Within r2SCAN, an isolated 2.34 nm thick (010) slab of NiSi (nickel silicide) in Pnma (14-monolayer film, J ∥ [001], 300 K) (remark: not checked against measurements) is found to have a ballistic conductance per width (Fermi level shifted by -0.2 eV) of 11.7 G₀/nm, a ballistic conductance per width (Fermi level shifted by -0.1 eV) of 12.3 G₀/nm, a ballistic conductance per width (Fermi level shifted by +0.1 eV) of 12.6 G₀/nm and a ballistic conductance per width (Fermi level shifted by +0.2 eV) of 13.5 G₀/nm.